Calculated properties

With r²SCAN, we obtain for a (001)-oriented surface of BaCaTl$_{6}$ in P4/mmm a surface formation energy of 0.44 J m-2. Calculations on B$_{4}$O$_{12}$Si$_{3}$ in I-43d with HSE06 yield a calculated minimum direct energy gap of 8.07 eV. With r²SCAN, we obtain for Cr$_{3}$Lu$_{6}$O$_{40}$Th$_{11}$ in P-42m (temperature: 300) a κ$_{L}$ (avg., isotopically pure, 300 K, r2SCAN-BTE) of 6.39 W/mK, a four-phonon scattering fraction for heat-carrying modes at 300 K from the Boltzmann transport equation with r2SCAN of 7.3 % and a MFP below which phonons contribute 50% of κ$_{lat}$ at 300 K (r²SCAN, BTE) of 24.2 nm. With HSE06, on the structure from B3LYP, we obtain for O$_{2}$Ti in C2/m an ion-clamped dielectric constant from the HSE06 hybrid functional of 3.92. In the lab, O2Ti (rutile, P42/mnm) shows an electronic permittivity of 7.37 (weighted mean over directions). Calculations on ZrTiN2 in R-3m with r²SCAN yield a net magnetic moment μ of 0.00 μB/atom. Calculations on CGaY$_{3}$ in Pm-3m with LDA yield a shear modulus of elasticity of 69 GPa and an elastic modulus (E) of 163 GPa. Calculations on CuNiSe$_{4}$ in P2$_{1}$/c with r²SCAN yield a net magnetic moment μ of 0.00 μB/atom. With r²SCAN, we obtain for Al$_{17}$N$_{17}$Sc$_{3}$ in P3m1 a volumetric mass density of 3.27 g/cm³, an energy relative to the most stable decomposition products of 77 meV atom⁻¹, an energy of cohesion of 5.70 eV per atom and a total density of states (TDOS) at E$_{F}$ of 0.10 per eV per atom. With r2SCANh, we obtain for CN$_{2}$Sr in Pnnm a calculated minimum direct energy gap of 5.13 eV, a calculated band gap with SOC of 4.48 eV, a volumetric mass density of 3.15 g/cm³ and an energy relative to the most stable decomposition products of -418 meV atom⁻¹. Calculations on Tl4Si2Te5Se in P21 with r2SCAN+rVV10 yield a ΔH$_{f}$ of -0.30 eV per atom. With r²SCAN, we obtain for BeF$_{4}$LiNa in Cmcm a volumetric mass density of 2.66 g/cm³ and an energy of cohesion of 4.70 eV per atom. Calculations on Zr6BeB11 in P-62m (spin-orbit: if heavy) with r²SCAN yield a minimum over directions of the phonon-limited resistivity ρ at 300 K (r2SCAN, with SOC correction if any) of 6.51 μΩ·cm, a maximum-to-minimum directional resistivity ratio from r2SCAN with any spin-orbit coupling correction of 1.29, an electrical resistivity due to phonon scattering at 77 K in the Ziman approximation, using r2SCAN with any correction for spin-orbit interaction of 0.36 μΩ·cm, a relative temperature coefficient of the electron-phonon resistivity, d(ln ρ)/dT, at 300 K of 0.503 % per K, a τ$_{Drude}$ (300 K, r2SCAN, SOC-corrected where applicable) of 39.4 fs and a Drude plasma energy at the r2SCAN level, with any correction for the spin-orbit interaction of 4.20 eV. Calculations on AgAl$_{2}$KTe$_{4}$ in I4$_{1}$/acd with HSE06 yield a calculated band-gap energy of 2.57 eV. With r²SCAN, we obtain for a (001)-oriented surface of BaCd$_{2}$Li$_{2}$NaSb$_{4}$Y in P2$_{1}$/m a surface formation energy of 0.42 J m-2. With HSE06, we obtain for O$_{7}$P$_{2}$Ti in P2$_{1}$/c a calculated minimum direct energy gap of 4.78 eV. Calculations on Al$_{3}$Ca$_{2}$Hf$_{18}$N$_{23}$ in R3m (wavelength: 800, thickness: 10) with r2SCAN, for the best-conducting or the mean polarisation yield a lowest plasmon resonance energy (max-conductivity or avg. polarization) of 2.95 eV.